{"compound": "gaseous AlMe(OH)", "system": "name: hydroxo(methyl)aluminium", "method": "CCSD(T)//ωB97X-D3(BJ)", "remark": "not checked against measurements", "vertical IP [eV]": 7.43, "ionization energy (adiabatic) [eV]": 6.60, "EA (vertical) [eV]": 0.88, "adiabatic electron affinity (AEA) [eV]": 1.13, "anion vertical detachment energy [eV]": 1.34}